DFT results

the InP/InAs interface, (110) orientation, at the in-plane lattice constant of InP was studied in HSE06+SOC, where its electron barrier from the first layer into the second equals -0.397 eV, its hole barrier from the first layer into the second equals -0.613 eV, its calculated first layer's gap equals 1.38 eV and its calculated second layer's gap equals 0.375 eV. Measurements on the interface of InP with InAs find a conduction band offset of 0.5 eV (InP's edge is the higher).

BaHf0.75Ti0.25O3/BaSn0.75Ge0.25O3 on BaSn0.75Ge0.25O3(001) was studied in a dielectric-dependent hybrid+SOC (remark: this method failed a lab check: barrier for electrons), where its electron barrier from the first layer into the second equals -1.99 eV.

Within HSE06+SOC, the In$_{0.5625}$Al$_{0.4375}$As$_{0.5}$P$_{0.5}$/AlAs$_{1-x}$P$_{x}$ (x = 0.3125) interface, (001) orientation, at the in-plane lattice constant of GaAs is found to have an electron barrier from the first layer into the second of -0.253 eV, a hole barrier from the first layer into the second of 0.310 eV, a calculated first layer's gap of 1.87 eV and a calculated second layer's gap of 1.93 eV.

Within HSE06+SOC, the GaP$_{1-x}$Sb$_{x}$ (x = 0.375)/InP interface, (110) orientation, at the in-plane lattice constant of InP is found to have an electron barrier from the first layer into the second of -0.147 eV, a hole barrier from the first layer into the second of 0.803 eV, a calculated first layer's gap of 0.729 eV and a calculated second layer's gap of 1.38 eV.

the In$_{x}$Ga$_{1-x}$As (x = 0.8125)/In$_{x}$Al$_{1-x}$As (x = 0.6875) interface, (001) orientation, at the in-plane lattice constant of In$_{0.625}$Al$_{0.375}$As was studied in HSE06+SOC, where its electron barrier from the first layer into the second equals 0.390 eV, its hole barrier from the first layer into the second equals 0.188 eV, its calculated first layer's gap equals 0.412 eV and its calculated second layer's gap equals 0.990 eV.

the InAs$_{1-x}$P$_{x}$ (x = 0.75)/In$_{x}$Al$_{1-x}$As (x = 0.875) interface, (001) orientation, at the in-plane lattice constant of InP was studied in HSE06+SOC, where its electron barrier from the first layer into the second equals -0.178 eV, its hole barrier from the first layer into the second equals -0.316 eV, its calculated first layer's gap equals 1.09 eV and its calculated second layer's gap equals 0.600 eV.

the GaAs/Al$_{0.375}$Ga$_{0.625}$As$_{0.75}$P$_{0.25}$ interface, (001) orientation, at the in-plane lattice constant of GaAs was studied in HSE06+SOC, where its electron barrier from the first layer into the second equals 0.281 eV, its hole barrier from the first layer into the second equals 0.293 eV, its calculated first layer's gap equals 1.30 eV and its calculated second layer's gap equals 1.88 eV.

Within HSE06+SOC, the Cd$_{x}$Mg$_{1-x}$S (x = 0.25)/ZnSe interface, (001) orientation, at the in-plane lattice constant of GaAs is found to have an electron barrier from the first layer into the second of -0.112 eV, a hole barrier from the first layer into the second of -1.27 eV, a calculated first layer's gap of 3.71 eV and a calculated second layer's gap of 2.32 eV.

the GaAs/MgS$_{1-x}$Te$_{x}$ (x = 0.125) interface, (110) orientation, at the in-plane lattice constant of MgS was studied in HSE06+SOC (remark: this method failed a lab check: barrier for electrons), where its electron barrier from the first layer into the second equals 0.477 eV.

Within HSE06+SOC, the GaN/In$_{0.1875}$Al$_{0.3125}$Ga$_{0.5}$N interface, (0001) orientation, at the in-plane lattice constant of GaN is found to have an electron barrier from the first layer into the second of -0.127 eV, a calculated first layer's gap of 3.22 eV and a calculated second layer's gap of 3.08 eV.

the GaSb/Al$_{x}$Ga$_{1-x}$Sb (x = 0.25) interface, (001) orientation, at the in-plane lattice constant of GaSb was studied in HSE06+SOC, where its electron barrier from the first layer into the second equals 0.178 eV, its hole barrier from the first layer into the second equals 0.112 eV, its calculated first layer's gap equals 0.589 eV and its calculated second layer's gap equals 0.880 eV.

the Al$_{x}$Ga$_{1-x}$As (x = 0.8125)/Al$_{x}$Ga$_{1-x}$As (x = 0.0625) interface, (001) orientation, at the in-plane lattice constant of GaAs was studied in HSE06+SOC, where its electron barrier from the first layer into the second equals -0.156 eV, its hole barrier from the first layer into the second equals -0.438 eV, its calculated first layer's gap equals 1.97 eV and its calculated second layer's gap equals 1.37 eV.

Within HSE06+SOC, the Si$_{1-x}$Ge$_{x}$ (x = 0.375)/Si$_{0.3125}$Ge$_{0.59375}$Sn$_{0.09375}$ interface, (110) orientation, at the in-plane lattice constant of Ge is found to have an electron barrier from the first layer into the second of 0.206 eV, a hole barrier from the first layer into the second of -0.264 eV, a calculated first layer's gap of 0.867 eV and a calculated second layer's gap of 0.810 eV.

Within HSE06+SOC, the Ge/Si$_{1-x}$Ge$_{x}$ (x = 0.6875) interface, (110) orientation, at the in-plane lattice constant of Si$_{0.25}$Ge$_{0.75}$ is found to have an electron barrier from the first layer into the second of 0.00537 eV, a hole barrier from the first layer into the second of 0.305 eV, a calculated first layer's gap of 0.646 eV and a calculated second layer's gap of 0.956 eV.

the Al$_{0.9375}$Ga$_{0.0625}$As$_{0.375}$Sb$_{0.625}$/In$_{0.25}$Al$_{0.5}$Ga$_{0.25}$As$_{0.875}$Sb$_{0.125}$ interface, (110) orientation, at the in-plane lattice constant of In$_{0.75}$Al$_{0.25}$As was studied in HSE06+SOC, where its electron barrier from the first layer into the second equals -0.671 eV, its hole barrier from the first layer into the second equals 0.0861 eV, its calculated first layer's gap equals 1.49 eV and its calculated second layer's gap equals 0.901 eV.

the β-AlGaO$_{3}$/β-Al$_{x}$In$_{1-x}$GaO$_{3}$ (x = 0.75) interface, (001) orientation, at the in-plane lattice constant of β-Ga$_{2}$O$_{3}$ was studied in a dielectric-dependent hybrid+SOC, where its electron barrier from the first layer into the second equals -0.484 eV, its calculated first layer's gap equals 6.04 eV and its calculated second layer's gap equals 5.50 eV.

Within HSE06+SOC, CdS0.75Te0.25/In0.5Al0.5As on InP(110) (remark: this method failed a lab check: barrier for electrons) is found to have an electron barrier from the first layer into the second of 0.474 eV.

the In$_{0.625}$Al$_{0.125}$Ga$_{0.25}$P/In$_{x}$Al$_{1-x}$As (x = 0.625) interface, (001) orientation, at the in-plane lattice constant of InP was studied in HSE06+SOC, where its electron barrier from the first layer into the second equals -0.184 eV, its hole barrier from the first layer into the second equals -0.191 eV, its calculated first layer's gap equals 1.52 eV and its calculated second layer's gap equals 1.15 eV.

the SrSn$_{x}$Ti$_{1-x}$O$_{3}$ (x = 0.5)/SrZr$_{x}$Sn$_{1-x}$O$_{3}$ (x = 0.25) interface, (001) orientation, at the in-plane lattice constant of KSbO$_{3}$ was studied in a dielectric-dependent hybrid+SOC (remark: this method failed a lab check: barrier for electrons), where its electron barrier from the first layer into the second equals 0.0536 eV.

Within HSE06+SOC, the InAs$_{1-x}$P$_{x}$ (x = 0.125)/GaSb interface, (001) orientation, at the in-plane lattice constant of GaSb is found to have an electron barrier from the first layer into the second of 0.823 eV, a hole barrier from the first layer into the second of -0.578 eV, a calculated first layer's gap of 0.344 eV and a calculated second layer's gap of 0.589 eV.

the In$_{0.4375}$Al$_{0.5625}$As$_{0.4375}$P$_{0.5625}$/InP interface, (110) orientation, at the in-plane lattice constant of GaP$_{0.25}$Sb$_{0.75}$ was studied in HSE06+SOC, where its electron barrier from the first layer into the second equals -0.340 eV, its hole barrier from the first layer into the second equals 0.0786 eV, its calculated first layer's gap equals 1.51 eV and its calculated second layer's gap equals 1.25 eV.

the In$_{x}$Ga$_{1-x}$P (x = 0.1875)/GaAs$_{0.1875}$P$_{0.5}$Sb$_{0.3125}$ interface, (001) orientation, at the in-plane lattice constant of GaAs was studied in HSE06+SOC, where its electron barrier from the first layer into the second equals 0.160 eV, its hole barrier from the first layer into the second equals -0.528 eV, its calculated first layer's gap equals 1.85 eV and its calculated second layer's gap equals 1.48 eV.

the In$_{0.25}$Ga$_{0.75}$As$_{0.1875}$Sb$_{0.8125}$/Al$_{x}$Ga$_{1-x}$Sb (x = 0.75) interface, (001) orientation, at the in-plane lattice constant of GaSb was studied in HSE06+SOC, where its electron barrier from the first layer into the second equals 0.740 eV, its hole barrier from the first layer into the second equals 0.275 eV, its calculated first layer's gap equals 0.335 eV and its calculated second layer's gap equals 1.35 eV.

AlSb/GaSb on GaSb(001) was studied in HSE06+SOC, where its electron barrier from the first layer into the second equals -0.420 eV, its hole barrier from the first layer into the second equals -0.447 eV, its calculated first layer's gap equals 1.46 eV and its calculated second layer's gap equals 0.589 eV. In experiments on the interface of GaSb with AlSb, the conduction band offset is 0.487 eV (AlSb's edge is the higher, 300 K) and the valence band offset is 0.4 eV (in size).